| formula | space group | method | electrons per atom (filled shells, Nb 4d) | band centre from the valence band top (filled shells, Nb 4d) [eV] | electrons per atom (filled shells, Se 4p) | band centre from the valence band top (filled shells, Se 4p) [eV] |
|---|---|---|---|---|---|---|
| NbNaSe<sub>2</sub> | P6<sub>3</sub>/mmc, no. 194 | r2SCAN | 4.2 | -2.92 | 4.6 | -4.04 |